Calculated properties

At the r2SCAN with HSE06 band edges level, S on Zn's site in Cd3ZnS4 (P-43m) shows a transition level ε(+2/+1) measured from the VBM of 0.21 eV, a transition level ε(+2/+1) measured down from the CBM of 2.13 eV, a transition level ε(+1/0) measured from the VBM of 0.85 eV, a donor ionization energy (+1/0) of 1.48 eV, an acceptor ionization energy (0/-1) of 1.71 eV and a transition level ε(0/-1) measured down from the CBM of 0.62 eV.